Crystal & Symmetry & Case & Functional & Remark & Result \\
\hline
gas-phase dissociative ionization e⁻ + NbMe2 → NbMe⁺ + CH3 + 2 e⁻ & - & - & CCSD(T)//ωB97X-D3(BJ) & not checked against measurements & thermodynamic threshold energy at 0 K 9.52 eV \\
pair of neutral Co and Au atoms in vacuum & - & lowest potential curve found, separated-atom asymptote set to zero & scalar-relativistic CCSD(T) & not checked against measurements; less sure, as one determinant describes the pair poorly & pair interaction energy at an interatomic distance of 1.5 Å 16.76 eV; pair interaction energy at an interatomic distance of 1.6 Å 10.01 eV; pair interaction energy at an interatomic distance of 1.8 Å 2.745 eV; pair interaction energy at an interatomic distance of 2 Å -0.354 eV \\
tetragonal titanium trialuminide (Al$_3$Ti) & I4/mmm, no. 139 & off-center F on the Ti site, Strukturbericht D0_22 & DFT (r2SCAN) & - & point-defect relaxation volume from a 256-site supercell calculation 4.3 Å3; shortest defect–Al distance 1.90 Å; distance of the F defect atom from the centre of its site 1.39 Å \\
gas-phase reaction GeCl3I → GeCl3 + I & - & - & a collision-limit estimate on ωB97M(2)//PBE0-D3(BJ) & not checked against measurements & log10 of an upper bound on the high-pressure rate constant in s⁻¹ at 200 °C -10.8; log10 of an upper bound on the high-pressure rate constant in s⁻¹ at 300 °C -5.9; log10 of an upper bound on the high-pressure rate constant in s⁻¹ at 400 °C -2.6 \\